| Compound | Symmetry | Case | Theory | Remark | Result |
|---|---|---|---|---|---|
| ordered PbZr0.625Ti0.375O3 | Pm, No. 6 | - | G0W0 with spin-orbit coupling | - | computed band gap 3.8 eV |
| L10 PtZn | - | (101)-oriented surface | DFT (r2SCAN) | - | surface energy 1.5 J/m² |
| Er2HfS5 | Pnma | - | hybrid DFT (HSE06) | 4f moments left out | net magnetic moment 0.0 μB per atom |
| AgAlAu5 | P4/mmm, No. 123 | (113)-oriented surface | DFT (r2SCAN) | - | work function 4.8 eV |
| Ce3GaC | Pm-3m | (211) surface | DFT (r2SCAN) | perhaps lowered by a distortion | surface energy 1.1 J/m² |
| Sc2InS | R-3m | - | r2SCAN+rVV10 | - | volume 21 Å³ per atom |
| Ag8Sn3 | P2_1/m, No. 11 | - | DFT (r2SCAN) | - | shear modulus 25 GPa; Young's modulus 68 GPa |
| InNb12Sn3 | Pmmm, No. 47 | - | DFT (PBEsol) | - | bulk modulus 174 GPa |